crystal & space group & case & functional & mean ε_trans [%] \\
\hline
ordered Ta₀.₂₅Nb₀.₇₅N & P6̄m2, No. 187 & -1.5% [0001] uniaxial strain & PBEsol & 0.277 \\